First-principles data

| crystal | case | functional | remark | standard Gibbs energy change (ΔG°, 25 °C) [kJ mol⁻¹] |
|---|---|---|---|---|
| aqueous conversion of [Y(C6H5O2)(H2O)6]²⁺ (dodecahedral, singlet, ligand bound by 1 phenolic O and 1 phenolic OH, protonated at coordinated phenolic O) to [Y(C6H5O2)(H2O)7]²⁺ (square antiprismatic, singlet, ligand bound by 1 phenolic O, protonated at phenolic O) | balanced by liquid water; ligand, in any protonation state: catecholate | LC-ωPBE-D3(BJ)/SMD//B3LYP-D4 with no outer waters | not checked against measurements | 16.4 |
| the aqueous conversion of [NiI2(H2O)4] (octahedral, triplet) to [NiI2(H2O)3] (square pyramidal, triplet) | balanced by liquid water | r2SCAN-D4/SMD//B3LYP-D4 with no outer waters | not checked against measurements | 23.1 |
| aqueous conversion of [ScCl(H2O)5]²⁺ (octahedral, singlet) to [ScCl(H2O)7]²⁺ (square antiprismatic, singlet) | balanced by liquid water | LC-ωPBE-D3(BJ)/SMD//B3LYP-D4 with no outer waters | not checked against measurements | 33.0 |
| aqueous conversion of [TaO(C3H2O4)(OH)3]²⁻ (distorted octahedral, singlet, ligand bound by 2 carboxyl O) to [Ta(C3H2O4)(OH)5]²⁻ (octahedral, singlet, ligand bound by 1 carboxyl O) | balanced by liquid water; ligand, in any protonation state: malonate | LC-ωPBE-D3(BJ)/SMD//B3LYP-D4 with no outer waters | not checked against measurements | 31.4 |